HSE06 ΔSCF on r2SCAN+rVV10 geometries predicts that a C atom (in a molecule with no bond to the surface; bonded to 2 H, C and S) of intact adsorbed BuSH on SiO2(101) (α-cristobalite, single SiOH: 4.9 nm⁻²) (at a coverage of 0.61/nm²) (remark: its lab check passed, but had no case like this) has a core-level C 1s binding energy (from the vacuum level of the adsorbate-free surface, calibrated to one measured line) of 291.02 eV.